{"compound": "TaTlK₂Te₄", "space_group": "No. 82", "method": "r²SCAN+rVV10 shifted to the HSE06 gap", "n(E ⊥ c) at 589 nm": 3.67, "refractive index n in the crystallographic c direction at λ = 589 nm": 2.88}
{"compound": "CrCuRbCl₆", "space_group": "No. 5", "method": "r²SCAN+U+rVV10 shifted to the HSE06 gap", "refractive index n for 589 nm light polarised at 34° to the c axis": 1.73, "refractive index at 589 nm for light polarized at 37° to a": 1.83, "RI at 589 nm (along b)": 1.88}
{"compound": "HfNa₂Si₂O₇", "space_group": "No. 2", "method": "r²SCAN shifted to the HSE06 gap", "n(589 nm) at 25° from the b axis": 1.66, "refractive index n for 589 nm light polarised at 19° to the c axis": 1.67, "refractive index at 589 nm for light polarized at 31° to a": 1.69}
{"compound": "Mn₂F₇", "space_group": "No. 12", "method": "r²SCAN+U shifted to the HSE06 gap", "refractive index n for 589 nm light polarised at 25° to the c axis": 1.78, "RI at 589 nm (along b)": 1.80, "refractive index at 589 nm for light polarized at 65° to a": 1.94}
{"compound": "La₄N₂Se₃", "space_group": "No. 12", "method": "r²SCAN+rVV10 shifted to the HSE06 gap", "refractive index n for 589 nm light polarised at 25° to the c axis": 2.75, "RI at 589 nm (along b)": 2.80, "refractive index at 589 nm for light polarized at 59° to a": 2.85}
{"compound": "C₇H₆N₄Zn", "space_group": "No. 15", "method": "r²SCAN+rVV10 shifted to the HSE06 gap", "RI at 589 nm (along b)": 1.62, "refractive index n for 589 nm light polarised at 55° to the c axis": 1.66, "refractive index at 589 nm for light polarized at 27° to a": 1.81}
{"compound": "CoCaSi₄O₁₀", "space_group": "No. 68", "method": "r²SCAN+U shifted to the HSE06 gap", "refractive index for 589 nm light polarised parallel to the a-axis": 1.63, "RI at 589 nm (along b)": 1.62, "refractive index n in the crystallographic c direction at λ = 589 nm": 1.61}
{"compound": "KCsB₂Br₈", "space_group": "No. 147", "method": "r²SCAN+rVV10 shifted to the HSE06 gap", "n(E ⊥ c) at 589 nm": 1.80, "refractive index n in the crystallographic c direction at λ = 589 nm": 1.78}
{"compound": "Nb₃AgO₈", "space_group": "No. 14", "method": "r²SCAN shifted to the HSE06 gap", "refractive index at 589 nm for light polarized at 36° to a": 2.33, "RI at 589 nm (along b)": 2.41, "refractive index n for 589 nm light polarised at 19° to the c axis": 2.47}
{"compound": "Nb₂FeCa₂O₈", "space_group": "No. 15", "method": "r²SCAN+U shifted to the HSE06 gap", "refractive index at 589 nm for light polarized at 16° to a": 2.17, "RI at 589 nm (along b)": 2.20, "refractive index n for 589 nm light polarised at 18° to the c axis": 2.23}
{"compound": "Mn₂KRbBr₆", "space_group": "No. 15", "method": "r²SCAN+U+rVV10 shifted to the HSE06 gap", "refractive index n for 589 nm light polarised at 13° to the c axis": 1.73, "RI at 589 nm (along b)": 1.74, "refractive index at 589 nm for light polarized at 28° to a": 1.75}
{"compound": "CuPb₂Li₂B₄O₁₀", "space_group": "No. 15", "method": "r²SCAN shifted to the HSE06 gap", "refractive index nearly perpendicular to (100) at a wavelength of 589 nm": 1.76, "RI at 589 nm (along b)": 1.82, "refractive index n for 589 nm light polarised at 7° to the c axis": 1.83}